formula, case, functional, remark, smallest bond length d(Rh–Rh) [Å], d_max(Rh–Rh) [Å], d(Rh–Cl_ads) [Å], d(Rh–Mo_ads) [Å]
clean Rh(111), "surface Rh atom (bonded to 9 Rh, and to Cl and Mo of the adsorbate; 0.1 Å above the adsorbate-free surface's top heavy atom; one of 2 alike) beside the adsorbed product of the step MoOCl4 → MoOCl3* + Cl*, areal coverage of 1.01 per square nanometer", r2SCAN+rVV10, the product may have lower forms, 2.64, 2.78, 2.45, 3.03